According to r2SCAN meta-GGA, cubic In<sub>3</sub>La [Pm-3m] has a ρ<sub>calc</sub> of 7.40 g/cm^3 and a density of states at the Fermi level of 0.51 per eV per atom.